- In2TlAl2Sb5 in Imm2, at 1.5 GPa: PBEsol lowest q = 0 optical phonon frequency ν_opt (minus sign if imaginary) 19.85 cm^-1
- MgIn2Sc3Cu6 in Immm: HSE06 volume per atom 16.4 Å³/atom
- In4AlAs5 in Imm2: PET-MAD-S 1.6 (machine-learned potential) G_VRH 27.73 GPa, Hill-averaged Young's modulus 71.71 GPa, Poisson's ratio νH in the Hill approximation 0.293, Vickers hardness HV from an empirical formula 4.187 GPa, speed of sound (longitudinal, polycrystalline) 4.246 km s⁻¹, transverse wave speed cT in a polycrystalline solid 2.297 km s⁻¹
- FePt in P4/mmm, on the lattice of TaPt: HSE06 lowest q = 0 optical phonon frequency ν_opt (minus sign if imaginary) 100.1 cm^-1
- WAl5 in R32, +1.2% uniaxial strain along [1-100]: r2SCAN lowest q = 0 optical phonon frequency ν_opt (minus sign if imaginary) 157.5 cm^-1
- MgZn5Se6 in P3m1: PET-OMAD-S (machine-learned potential) volume per atom 23.0 Å³/atom
- wurtzite BeSe in P63mc: r2SCAN+rVV10 enthalpy of formation -0.94 eV/atom
- Ca3AlO in Pm-3m: HSE06 lowest q = 0 optical phonon frequency ν_opt (minus sign if imaginary) 151.4 cm^-1
- TaNbCN in P63mc: LDA volume per atom 10.8 Å³/atom
- AlVO4 in Fd-3m: HSE06+BSE binding energy E_bind of the lowest momentum-direct exciton 1.406 eV, first bright exciton energy EX 3.528 eV, n at 589 nm including e–h interaction 2.207
- LiYPtSn in F-43m: r2SCAN isotropic average of the lattice thermal conductivity tensor at 300 K 3.021 W m⁻¹ K⁻¹, isotopically pure lattice thermal conductivity κ_pure at 300 K, averaged over x, y and z 3.050 W m⁻¹ K⁻¹
- Mg3ZnSeTe3 in Cm, -1.5% biaxial strain in the (100) plane: PBEsol volume per atom 29.6 Å³/atom